Simulation summary

Task: estimate the HSE06 result for the (11-20) surface of Zr-Au-Ga compound ZrAuGa in P-6m2 (slab thickness = 4.3 Å).
Answer: density of states within about 0.2 eV of the Fermi level 0.832 states/eV per atom

Task: estimate the PET-MAD-S 1.6+D3(BJ) (machine-learned potential) result for Al2Se3 (aluminum selenide) in P3m1.
Answer: energy of formation -0.99 eV per atom
When Al2Se3 (monoclinic, Cc) is measured, the formation enthalpy is -566.9 kJ/mol, or -1.175 eV/atom (298.15 K).

Task: estimate the GGA-PBEsol result for the (001) surface of Ca-Pt compound Ca5Pt2 in C2/c (slab thickness = 11.2 Å).
Answer: surface energy 0.81 J/m²

Task: estimate the SOGGA11 result for a neutral Mo-on-Nb antisite in Ti-Nb-Mo compound Ti2NbMo5 in I4/mmm (32-atom supercell, referenced to the pure elements) (remark: doubtful: it includes the strain energy of another functional's geometry).
Answer: defect formation energy -0.03 eV

Task: estimate the WC result for ordered CaMg0.25Zn0.75 in I4/mmm (remark: doubtful: it includes the strain energy of another functional's geometry).
Answer: energy of formation -0.11 eV per atom

Q: What does MACE-MPA-0 (machine-learned potential) give for a neutral N vacancy defect (site 1 of 3) in Ta4WC2N3 in P3m1 (40-atom supercell, referenced to the pure elements)?
A: The defect formation energy is 3.13 eV.

Q: What does LDA give for neutral H in an interstitial position in La-Ir-Au compound La3IrAu in Cmcm (30-atom supercell, referenced to the pure elements) (remark: doubtful: it includes the strain energy of another functional's geometry)?
A: The defect formation energy is -0.93 eV.

Task: estimate the r2SCAN+D3(BJ) result for the (110) surface of TiVO4 (titanium vanadium oxide) in C222_1 (slab thickness = 13.8 Å).
Answer: net moment 0.17 μB per atom

Q: What does WC give for the (110) surface of Hg-Sn-Bi compound HgSnBi2 in Fm-3m (slab thickness = 8.1 Å)?
A: The calculated band gap is 0.00 eV.

Task: estimate the r²SCAN result for a neutral Hf vacancy defect (site 6 of 8) in Hf8CN5 in Cm (28-atom supercell, referenced to the pure elements).
Answer: defect formation energy 2.12 eV

Q: What does r²SCAN give for Ca4GeTe5 in I4/mmm?
A: The lattice constant a is 4.456 Å, the lattice constant c is 31.74 Å, the density is 4.589 g/cm³, the mean distance to the nearest neighbour is 3.128 Å and the mean distance from Ge to its 6 nearest neighbours is 3.127 Å.

Task: estimate the GGA-PBEsol result for a (10-10) film of V6Au (about 10 Å thick ({541} on the underlying cubic axes), with Mn for the outermost V).
Answer: density of states within about 0.2 eV of the Fermi level 1.150 states/eV per atom